| formula | symmetry | theory | result |
|---|---|---|---|
| Ca<sub>2</sub>La<sub>2</sub>Ru | P4/mmm | r2SCAN meta-GGA | La–Ru nearest-neighbor distance 2.73 angstrom; Ca–Ru nearest-neighbor distance 3.00 angstrom; NN Ca–Ca separation 3.86 angstrom |
| CsKPbBr<sub>4</sub> | I4mm | r2SCAN+rVV10 | Pb–Br nearest-neighbor distance 2.92 angstrom; K–Br nearest-neighbor distance 3.22 angstrom; Cs–Br nearest-neighbor distance 3.42 angstrom |
| Ba<sub>6</sub>RhAs<sub>2</sub>Br<sub>3</sub> | C2/m | r2SCAN+rVV10 | Ba–Rh nearest-neighbor distance 3.08 angstrom; Ba–As nearest-neighbor distance 3.21 angstrom; Ba–Br nearest-neighbor distance 3.45 angstrom |
| Sr<sub>6</sub>In<sub>2</sub>Ga | Fmmm | r2SCAN meta-GGA | Sr–Ga nearest-neighbor distance 3.40 angstrom; Sr–In nearest-neighbor distance 3.46 angstrom |
| RbNaCd2Cl6 | C2/c | r2SCAN+rVV10 | Cd–Cl nearest-neighbor distance 2.41 angstrom; Na–Cl nearest-neighbor distance 2.69 angstrom; Rb–Cl nearest-neighbor distance 3.15 angstrom |
| Hf<sub>6</sub>ZnGa | P4/mmm | r2SCAN meta-GGA | Hf–Ga nearest-neighbor distance 3.03 angstrom; NN Hf–Hf separation 3.03 angstrom; Hf–Zn nearest-neighbor distance 3.03 angstrom |
| Cs<sub>3</sub>LiPu<sub>2</sub>Cl<sub>9</sub> | P-3m1 | r2SCAN+rVV10 | Li–Cl nearest-neighbor distance 2.55 angstrom; Pu–Cl nearest-neighbor distance 2.71 angstrom; Cs–Cl nearest-neighbor distance 3.75 angstrom |
| C<sub>8</sub>H<sub>7</sub>Br<sub>3</sub>N<sub>2</sub>O<sub>3</sub> | P-1 | r2SCAN+rVV10 | C–Br nearest-neighbor distance 1.86 angstrom |
| BaAu4Sb4 | P42/n | r2SCAN+rVV10 | Au–Sb nearest-neighbor distance 2.68 angstrom; Ba–Sb nearest-neighbor distance 3.43 angstrom |
| WFeB | Pnma | r2SCAN meta-GGA | Fe–B nearest-neighbor distance 2.14 angstrom; W–B nearest-neighbor distance 2.33 angstrom |
| CuMg30ZnO32 | Pmmm | r2SCAN+U | Cu–O nearest-neighbor distance 2.03 angstrom; Mg–O nearest-neighbor distance 2.05 angstrom; Zn–O nearest-neighbor distance 2.10 angstrom |
| CsKMn2Cl6 | C2/c | r2SCAN+U+rVV10 | Mn–Cl nearest-neighbor distance 2.32 angstrom; K–Cl nearest-neighbor distance 3.03 angstrom; Cs–Cl nearest-neighbor distance 3.47 angstrom |
| FePd<sub>6</sub>Pt<sub>3</sub> | P2<sub>1</sub>/m | r2SCAN meta-GGA | Fe–Pd nearest-neighbor distance 2.62 angstrom; NN Pd–Pd separation 2.68 angstrom; Pd–Pt nearest-neighbor distance 2.74 angstrom; NN Pt–Pt separation 2.75 angstrom |
| Au<sub>3</sub>Ge<sub>2</sub>Bi<sub>2</sub> | C2/m | r2SCAN+rVV10 | Au–Ge nearest-neighbor distance 2.61 angstrom; Au–Bi nearest-neighbor distance 2.84 angstrom |
| La<sub>2</sub>IrTe | R-3m | r2SCAN+rVV10 | La–Ir nearest-neighbor distance 2.93 angstrom; La–Te nearest-neighbor distance 3.31 angstrom |
| La<sub>3</sub>N<sub>2</sub>Br<sub>3</sub> | Cmcm | r2SCAN+rVV10 | La–N nearest-neighbor distance 2.34 angstrom; La–Br nearest-neighbor distance 2.99 angstrom |